Calculated properties

| Compound | Symmetry | System | Theory | Result |
|---|---|---|---|---|
| Ti<sub>3</sub>Zn<sub>4</sub>Ge<sub>3</sub>O<sub>16</sub> (010) surface | P-1, triclinic | - | DFT-r2SCAN | E<sub>surf</sub> 1.08 J/m2 |
| copper palladium oxide (Cu<sub>8</sub>PdO<sub>9</sub>) | C2/c, monoclinic | - | DFT-HSE06 | volumetric mass density 6.35 g cm⁻³; E<sub>hull</sub> (compound itself excluded from the hull) -2 meV/atom |
| barium vanadium oxide (Ba<sub>5</sub>V<sub>5</sub>O<sub>14</sub>) | P-3m1, trigonal | - | r2SCAN+U | volumetric mass density 5.53 g cm⁻³; E<sub>hull</sub> (compound itself excluded from the hull) 3 meV/atom |
| lithium niobium oxide (LiNbO<sub>2</sub>) | P-6m2, hexagonal | - | DFT-HSE06 | calculated energy band gap 2.23 eV |
| Nb3N | Pnma | (001) surface | DFT-r2SCAN | E<sub>surf</sub> 2.72 J/m2 |
| niobium vanadium oxide (NbV<sub>2</sub>O<sub>6</sub>) | P2<sub>1</sub>, monoclinic | - | DFT-r2SCAN | bulk modulus B 228 GPa |
| Pd-Cu-Au compound PdCuAu<sub>3</sub> | C2/m, monoclinic | - | DFT-r2SCAN | volumetric mass density 15.93 g cm⁻³; E<sub>hull</sub> (compound itself excluded from the hull) 19 meV/atom; cohesion energy 3.71 eV per atom; N(E<sub>F</sub>) 0.31 per eV per atom |
| Mo-Re-Al compound MoRe<sub>7</sub>Al<sub>4</sub> | Cm, monoclinic | - | DFT-r2SCAN | average energy of a set of vacancies 2.54 eV |
| silver zinc fluoride (AgZnF<sub>7</sub>) | Imma, orthorhombic | (001) surface | HSE06, as a correction to r2SCAN+rVV10 | ionization potential from the HSE06 hybrid functional 11.43 eV; EA (HSE06, most stable surface) 9.96 eV |
| calcium molybdenum oxide (Ca<sub>3</sub>MoO<sub>6</sub>) | Ia-3, cubic | - | r2SCAN+U | volumetric mass density 3.80 g cm⁻³; E<sub>hull</sub> (compound itself excluded from the hull) 70 meV/atom |
| Y3GeTe2 | Immm | - | r2SCAN+rVV10 | volumetric mass density 5.88 g cm⁻³; E<sub>hull</sub> (compound itself excluded from the hull) 15 meV/atom; cohesion energy 5.19 eV per atom; N(E<sub>F</sub>) 0.32 per eV per atom |
| Ca<sub>9</sub>ZnAs<sub>6</sub>O<sub>26</sub> | P1, triclinic | - | r2SCAN+rVV10 | self-trapped hole (STH) binding energy 1.56 eV; STH level depth 3.01 eV |
| Sn<sub>5</sub>Ga<sub>3</sub>Co<sub>8</sub>Ta<sub>8</sub>Li<sub>3</sub> (11-20) surface | R3m, rhombohedral | spin polarisation off | DFT-r2SCAN | electron work function 4.01 eV |
| tantalum mercury gallium carbide (Ta<sub>4</sub>Hg<sub>2</sub>GaC<sub>2</sub>) | P6<sub>3</sub>/mmc, hexagonal | - | a learned potential, on a structure that the potential relaxed and DFT didn't | MLIP-relaxed volume (no DFT relaxation) 15.27 A^3/atom; formation energy from a machine-learning potential on its own relaxed structure without DFT relaxation -0.482 eV per atom; MLP-predicted formation energy with respect to competing phases for a structure relaxed by the MLP only, without DFT 35 meV/atom |
| hafnium antimonide (HfSb<sub>2</sub>) | I4/mcm, tetragonal | - | r2SCAN+rVV10 | G 53 GPa; Young's modulus (Y) 135 GPa |
| Fe-Pd compound Fe<sub>5</sub>Pd<sub>3</sub> | P-1, triclinic | - | DFT-r2SCAN | max. atomic moment 3.14 Bohr magnetons; volume magnetization μ<sub>0M</sub> 1.73 T; absolute DOS spin polarization at E<sub>F</sub> 63 %; magnetic energy difference ΔE = E<sub>other</sub> − E<sub>FM</sub> (lowest-energy other order) 28.4 meV per magnetic atom |
| GaMgLaCaO<sub>5</sub> | P2<sub>1</sub>2<sub>1</sub>2<sub>1</sub>, orthorhombic | - | DFT-HSE06 | calculated energy band gap 4.64 eV |
| Sr<sub>10</sub>As<sub>2</sub>Se<sub>7</sub> | C2/m, monoclinic | - | DFT-r2SCAN | formation energy from the elements -2.08 eV per atom |
| cadmium zinc phosphide (CdZn<sub>7</sub>P<sub>16</sub>) | C2, monoclinic | - | DFT-r2SCAN | G 45 GPa; Young's modulus (Y) 112 GPa |
| InPb<sub>2</sub>Te<sub>2</sub>I (010) surface | Cmcm, orthorhombic | - | r2SCAN+rVV10 | valence band maximum below the vacuum level 4.06 eV |
| GaSbO<sub>3</sub> | Pnma, orthorhombic | - | HSE06+D3 | formation energy from the elements -1.54 eV per atom |
| vanadium oxide (V<sub>3</sub>O<sub>7</sub>) | P2<sub>1</sub>/c, monoclinic | - | r2SCAN+D4 | volume 15.2 A^3/atom |
| La<sub>2</sub>O<sub>2</sub>Te | Amm2, orthorhombic | - | DFT-r2SCAN | net spin moment 0.00 μ_B/atom |
| ThSc<sub>8</sub>CsGe<sub>2</sub>N<sub>6</sub> | Pmmn, orthorhombic | - | DFT-r2SCAN | γ (most stable face and termination) 0.02 J/m2 |
| vanadium molybdenum boride (VMo<sub>2</sub>B<sub>4</sub>) | Immm, orthorhombic | (101) surface | DFT-r2SCAN | E<sub>surf</sub> 2.61 J/m2 |
| calcium palladium oxide (CaPd<sub>2</sub>O<sub>5</sub>) | Pbam, orthorhombic | - | DFT-r2SCAN | calculated energy band gap 0.06 eV |
| sodium manganese germanide (Na<sub>2</sub>Mn<sub>13</sub>Ge<sub>3</sub>) | I4/mmm, tetragonal | - | DFT-r2SCAN | volume 17.1 A^3/atom |
| MgSc8SiS10 | P-1 | - | DFT (LDA) | bulk modulus B 82 GPa |
| silver aluminum tin telluride (AgAl<sub>23</sub>Sn<sub>12</sub>Te<sub>12</sub>) | P1, triclinic | - | HSEsol | formation energy from the elements -0.14 eV per atom |
| rubidium bismuth oxide (RbBiO<sub>3</sub>) | Pnma, orthorhombic | - | a learned potential, on slabs that it relaxed and DFT didn't | average surface energy of the equilibrium crystal shape from slabs relaxed with a machine-learned potential rather than DFT 0.49 J/m2; Wulff area fraction of the main facet family from slabs relaxed with a machine-learning potential but not with DFT 47 %; flatness of the Wulff construction from slabs optimized with a machine-learned interatomic potential and not with DFT 1.28; Wulff shape elongation (MLIP-relaxed slabs, no DFT relaxation) 1.09; Wulff shape sphericity (MLIP-relaxed slabs, no DFT relaxation) 0.90 |
| CaHf3N5 | Cmcm | - | DFT-r2SCAN | calculated energy band gap 0.00 eV |
| SrCu2Si2 | I4/mmm | - | r2SCANh | formation energy from the elements -0.36 eV per atom |